DFT results

## Rh$_{5}$Sr$_{2}$Ge$_{4}$ [Fmmm, No. 69], Ge$_{Rh}$[0] (site 3 of 3), simulation box of 33 atoms
DFT-r2SCAN results
electronic density of states near the Fermi level (within about 0.4 eV): 0.382 states/eV per atom

## Al$_{2}$Cu$_{2}$NiIrTi$_{2}$ [P$\bar{4}$m2, No. 115]
DFT-PBEsol results
electronic density of states near the Fermi level (within about 0.4 eV): 0.569 states/eV per atom

## trigonal silver fulminate (AgNCO), Ge$_{C}$, 1 out of 6
DFT-r2SCAN results
substitution energy: 0.7 eV

## In$_{3}$N$_{2}$P [P3m1, No. 156], V$_{N}$[0] (site 2 of 4), 36-atom cell, μ$_{i}$ = μ$_{i}$(pure element)
DFT-PBEsol results
formation enthalpy: 0.8 eV

## Y$_{6}$C$_{2}$N [C2/m, No. 12]
BEEF-vdW results
computed E$_{g}$: 0.0 eV

## PuNi2Si2 [I4/mmm], neutral Ni vacancy, 40-atom cell, from the pure elements
DFT-PBEsol results
formation enthalpy: 1.9 eV

## tetragonal triuranium silicide, (101) slab, thickness t = 9.7 Å
DFT-r2SCAN results
surface energy: 1.8 J/m2

## GaCu$_{2}$LaGe [P4/nmm, No. 129]
DFT (LDA) results
remark: doubtful: it includes the strain energy of another functional's geometry
formation energy from the elements: -0.5 eV/atom

## SnHfSr$_{2}$O$_{6}$ [P2$_{1}$/c, No. 14]
DFT-HSE06 results
computed largest eigenvalue gap in the neighborhood of the Fermi level: 5.961 eV
computed E$_{gap}$ (HOMO-LUMO): 5.961 eV

## Ba2CoZnN [P4/mmm]
DFT (LDA) results
electronic density of states near the Fermi level (within about 0.4 eV): 0.651 states/eV per atom

## Zn$_{2}$Cd$_{3}$MgS$_{6}$ [P31m, No. 157], (10$\bar{1}$0) slab, thickness t = 17.9 Å
DFT-HSE06 results
computed minimum vertical band gap: 2.980 eV

## Fe$_{5}$Ta$_{4}$Sc [P4/mmm, No. 123], (101) slab, thickness t = 8.9 Å
DFT-HSE06 results
electronic density of states near the Fermi level (within about 0.2 eV): 0.394 states/eV per atom
spin polarization near E$_{F}$: 29.94 %
highest spin moment of any atom: 2.867 μB